DFT results

hafnium molybdenum sulfide (HfMoS4) [P-6m2]; PBE+D3(BJ); formation enthalpy: -1.17 eV/atom
hafnium zirconium oxide (HfZr2O6) [C2]; PBE; formation enthalpy: -3.24 eV/atom